Computed values

La2Se5Sn, (100) surface slab, about 12 Å thick (on the ordered crystal's own axes) / r²SCAN / calculated band gap: 0.0 eV
wurtzite MgSe (P63mc), Bi substituting for Mg, 1 in 24 / LDA (remark: doubtful: it includes the strain energy of another functional's geometry) / substitution energy: 3.8 eV
GeMoPt2Si2, (010) surface slab, about 9 Å thick (on the ordered crystal's own axes) / HSE / work function: 4.1 eV
cubic AuCaGeY (F-43m), (110) surface, 5.0 Å film / HSE / calculated band gap: 0.7 eV
monoclinic BeCd4S3Se2 (C2) / PET-OMAD-S+D3(BJ) (machine-learned potential) / bulk modulus: 66 GPa
BaPbCl4 (P4/mmm), (101) surface, 16.3 Å film / r²SCAN / ionization energy: 7.3 eV
quaternary Heusler CoFeSnTi, (110) surface, 8.5 Å film / SOGGA / magnetic moment: 0.4 μB per atom
monoclinic CoIr6Ni (C2/m), neutral Ir vacancy (VIr) (next to 3 Co, 8 Ir and 1 Ni), 32-atom cell, from the pure elements / BEEF-vdW (remark: doubtful: it includes the strain energy of another functional's geometry) / formation energy: 1.6 eV
In2Sb2SeTe5 (Cm), neutral Te-on-In antisite (6-fold site), 30-atom cell / SOGGA / density of states within about 0.4 eV of the Fermi level: 0.279 states/eV per atom
monoclinic CNSc4 (P2/m), neutral interstitial N (N_i), 24-atom cell / r²SCAN / density of states within about 0.4 eV of the Fermi level: 0.634 states/eV per atom
monoclinic Cu5Rh2 (C2/c), (110) surface, 8.3 Å film / mBEEF / work function: 4.8 eV
Pd5Se4 (P21/c), I substituting for Se (site 1 of 2), 1 in 16 / HSE (remark: doubtful: it includes the strain energy of another functional's geometry) / substitution energy: 0.6 eV
MnRhNiGa (F-43m), (110) surface, 6.2 Å film / HSE03 / magnetic moment: 1.3 μB per atom
MgTiO3 (P-1), (100) surface, 15.1 Å film / GGA-PBEsol / ionization energy: 5.6 eV
IrRhNi2Al4 (R-3m), (11-20) surface, 8.3 Å film / r²SCAN+rVV10 / work function: 5.0 eV
monoclinic MgS5Se3Zn7 (Cm), neutral S vacancy (VS) (site 2 of 5), 32-atom cell / HSE / calculated widest gap near the Fermi level: 2.412 eV / calculated gap between filled and empty levels: 2.412 eV
hexagonal Ni5Pd (P-6m2) / EAM (force field) / shear modulus (Hill average): 61.21 GPa / Young's modulus (Hill average): 161.6 GPa / elastic constant C11: 267.4 GPa / elastic constant C12: 133.9 GPa / elastic constant C13: 82.12 GPa / elastic constant C33: 232.4 GPa
tetragonal MoPd4 (I4/m), neutral Pd antisite on the Mo site (PdMo), 30-atom cell / r²SCAN / mean outward shift of the defect site's first shell of neighbours: 0.032 Å / largest shift of a host atom: 0.040 Å
monoclinic BiTe2 (C2/m), two-dimensional (2D) nanosheet, 1 layer / TM (remark: doubtful: it includes the strain energy of another functional's geometry) / formation energy: -0.1 eV per atom
Zr2SiGeO8 (I-4m2) / HSE / bulk modulus: 221 GPa
TaPt (Pmma) / HSE / volume: 16 Å³ per atom
Al3Rh2Ti, (110) surface slab, about 8 Å thick (on the ordered crystal's own axes), with Ru for the outermost Al / r²SCAN (remark: doubtful) / magnetic moment: 0.3 μB per atom
monoclinic Al3As6Ga4Sb (Cm), neutral Al vacancy (VAl) (site 1 of 3), 56-atom cell, from the pure elements / PET-OMat-S (machine-learned potential) / formation energy: 2.7 eV
Sc2Ni3Si (P63/mmc), (10-10) surface, 8.6 Å film / r²SCAN+rVV10 / work function: 3.7 eV